tetragonal Ta₂AuAl [#123] / DFT (PBEsol) / Debye temperature (elastic): 302.1 K
LaAc [P4/mmm] / DFT (PBEsol) / Debye temperature (elastic): 157.3 K
monoclinic Cs₂BaCd₂Se₄ [#12] / DFT (PBEsol) / Debye temperature (elastic): 155.8 K
cubic Ca₂SiGeO₆ [#225] / HISS / Debye temperature (elastic): 894.1 K
monoclinic ordered In₀.₂Ga₀.₈As [#8] / PET-OMat-S (machine-learned potential) / Debye temperature (elastic): 289.4 K
SrNi4P2 [Cmmm] / DFT (PBEsol) / Debye temperature (elastic): 339.5 K
triclinic InGaSe₂Te₂ [#1] / PET-MAD-S 1.6+D3(BJ) (machine-learned potential) / Debye temperature (elastic): 177.4 K
CrRu5 [Cm] / DFT (r2SCAN) / Debye temperature (elastic): 565.1 K
tetragonal Nb₂CoIrPb₂ [#115] / DFT-LDA / Debye temperature (elastic): 278.8 K
FrNa2Bi [Pmmn] / DFT (PBEsol) / Debye temperature (elastic): 106.2 K
monoclinic CuSnBiTe₃ [#11] / DFT (PBEsol) / Debye temperature (elastic): 151.2 K
monoclinic Pb₂HgSnTe₂Se₂ [#10] / PET-MAD-S 1.6 (machine-learned potential) / Debye temperature (elastic): 161.8 K
orthorhombic TaCuGe [#62] / DFT (PBEsol) / Debye temperature (elastic): 356.9 K
Y5ScNi2Zn4 [C2/m] / MACE-MPA-0 (machine-learned potential) / Debye temperature (elastic): 284.3 K
Ag2PbMnCl6 [R-3] / DFT (PBEsol) / Debye temperature (elastic): 156.3 K
cubic Ba₆MgPbO₂ [#225] / DFT (r2SCAN) / Debye temperature (elastic): 175.3 K